DSH predicts that rhombohedral ZnSiO3 (space group R3m, no. 160) has a theoretical widest gap near the Fermi level of 5.198 eV and a theoretical gap between filled and empty levels of 5.198 eV.

DD-r2SCANH predicts that a neutral Te vacancy in K3NbSeTe3 (space group R3m) (32-atom cell) (remark: doubtful) has a theoretical widest gap near the Fermi level of 1.341 eV and a theoretical gap between filled and empty levels of 1.341 eV.

DD-RSH-CAM predicts that Sn4Ge4S3Se5 (space group Pm) has a theoretical widest gap near the Fermi level of 1.135 eV and a theoretical gap between filled and empty levels of 1.135 eV.

DFT (r2SCAN) gives a neutral vacancy on the P sublattice (V_{P}) in orthorhombic B3N2P (space group C222, no. 21) (supercell of 72 atoms) a theoretical widest gap near the Fermi level of 1.198 eV and a theoretical gap between filled and empty levels of 0.499 eV.

DD-r2SCANH gives rhombohedral Y3NO3 (space group R-3m, no. 166) a theoretical widest gap near the Fermi level of 3.978 eV and a theoretical gap between filled and empty levels of 3.978 eV.

DFT (r2SCAN) gives a neutral Au-on-As antisite in K2AuAsS4 (space group P21/m) (32-atom cell) a theoretical widest gap near the Fermi level of 0.443 eV and a theoretical gap between filled and empty levels of 0.044 eV.

r2SCAN+D3(BJ) predicts that neutral Ca on the Sr site (Ca_{Sr}) in orthorhombic SrCaHgP2 (space group Cmc21, no. 36) (supercell of 30 atoms) has a theoretical widest gap near the Fermi level of 0.875 eV and a theoretical gap between filled and empty levels of 0.875 eV.

DFT (r2SCAN) predicts that a neutral vacancy on the P sublattice (V_{P}) (site 4 of 7) in rhombohedral InGaAl5P7 (space group R3m, no. 160) (supercell of 42 atoms) (remark: doubtful) has a theoretical widest gap near the Fermi level of 0.491 eV.